Computed values

Compound & Symmetry & System & Functional & Remark & Highest phonon wavenumber at q = 0 (without LO–TO splitting) [cm-1] & measured \\
\hline
BaO & Fm-3m & lattice fixed to that of SrO & DFT-PBE & doubtful; without LO-TO splitting & 168 & unstrained BaO (cubic, Fm-3m): zone-centre TO phonon = 132 cm⁻¹ \\